Calculated properties

| Crystal | Method | Segregation energy from the bulk [eV] |
|---|---|---|
| Si$_{0.5}$Ge$_{0.5}$/amorphous Ti$_{0.62}$(Si,Ge)0.38 interface (sample 1) with P in place of Si at site 1 of layer 3 (neighboring atoms: 2 Ge and 2 Si) | PET-MAD (a learned potential, unrelaxed) | -0.105 |
| Sn_Si on the film side of the a-Ti$_{0.62}$Si$_{0.38}$/Si contact (sample 4, site 11, coordinated by 9 Ti) | PET-MAD (a learned potential, unrelaxed) | 0.0763 |